Cs2Pt3Se4 [Fmmm] was studied in BEEF-vdW, where its formation energy equals -0.73 eV/atom. chalcopyrite BeN2Si (at 2.5 GPa) was studied in HSE, where its theoretical band gap equals 4.89 eV.